| crystal | case | theory | remark | intrinsic activation energy of the surface step, from the adsorbed reactant [eV] | E_a of the reverse step, with the products adsorbed apart as the reference [eV] | ΔE_a,app (covered − clean), with gas-phase reference states [eV] |
|---|---|---|---|---|---|---|
| *CH₃C(CH₂)(CH₃)N → *CH₃C(CH₂)CH₃ + *N on Mo(110) predosed with boron to 23.2 atoms nm⁻² | surface cell area 1.12 nm² | optB88-vdW//rev-vdW-DF2 | the same calculation in rev-vdW-DF2 missed its lab check on clean surfaces' barriers | 1.05 | 1.33 | 0.66 |